First-principles data

We ran r²SCAN+rVV10 on amorphous Al2O3 with 9.9 HBr nm⁻² adsorbed on the clean surface (surface unit cell of 1.11 nm²) (remark: a rebuilt layer, which a real surface needn't reach; from a provisional projection; one patch of a glass that a learned potential made) and found that its average ICOHP of the intact O–Al back bonds before surface modification (lifted surface O bonded to 1 added H) is -7.73 eV and its average ICOHP(O–Al) after modification over the back bonds that remain intact for a lifted surface O bound to 1 added H is -4.75 eV.